Simulation summary

Crystal & Case & Functional & Remark & net Ru loading per cycle at T = 400 °C [atoms/nm²] \\
\hline
plasma-free ALD of Ru metal on Ru(0001) by successive pulses of [RuCl₂(CO)₃]2, O₃ and H₂ & doses: 10 Pa for 2 s then 100 Pa for 10 s then 100 Pa for 10 s, with 5 s purges & a mean-field microkinetic model on rev-vdW-DF2 (worse than guessing on published processes) & this model missed its lab check; the model has no sink for the precursor's carbon, so any that stays limits growth; by-products leave only because the model's crowding weakens their binding; unlimited, CVD-like growth from an endless supply of gas & 19 \\